Q: What does DFT-r2SCAN give for the Σ3 (55$\bar{1}$)/(117)[1$\bar{1}$0] asymmetric tilt boundary in a diamond-cubic Ge bicrystal (remark: may depend on the cell's size)?
A: The shortest Ge-Ge distance is 2.40 angstrom.